Ge2 Nb1 Ti1 Zr2 [P-4m2] was studied in LAK, where its electronic density of states near the Fermi level (within about 0.2 eV) equals 0.519 states/eV per atom.
HgTeSe2 [C2/m] was studied in HSE06+D3, where its calculated energy gap equals 1.01 eV.
Within DFT (r2SCAN), TaNbSi3C5 [P3m1] (at 4.5 GPa) is found to have an electrical resistivity at 300 K of 169.4 uOhm cm.
Within BEEF-vdW, Ga1 K1 Si1 [P63/mmc] is found to have a formation energy per atom of -0.12 eV/atom.
Within HISS, Ga5 P3 Sb2 [R3m] is found to have a calculated energy gap of 0.59 eV.
Al1 Co2 Si2 [P-3m1] was studied in DFT-PBEsol, where its phonon-induced electrical resistivity parallel to the basal plane at 300 K equals 7.525 uOhm cm, its ρ_c (phonon-limited, 300 K) equals 11.16 uOhm cm, its electron-phonon coupling strength λ equals 0.160 and its electronic mean free path at T = 300 K equals 18.09 nm.
Hf1 Si1 Ti1 [P-62m] was studied in r2SCAN+rVV10, where its electronic density of states near the Fermi level (within about 0.2 eV) equals 0.461 states/eV per atom.
Ga2 Sn1 Te4 [C2/m] (lattice parameters set to Ga2GeTe4 values) was studied in DFT (r2SCAN) (remark: doubtful: this method may have relaxed the cell to another structure than the given one), where its electronic density of states near the Fermi level (within about 0.2 eV) equals 0.319 states/eV per atom.